Computed values

With HSE12s, we obtain for Mg2Cd2SSe2Te (Amm2) a calculated E_g of 2.03 eV.

Calculations on vanadium hafnium tantalum carbide (VHfTaC3) (Imm2) with r2SCAN+SOC yield a ΔE_f of -0.76 eV/atom.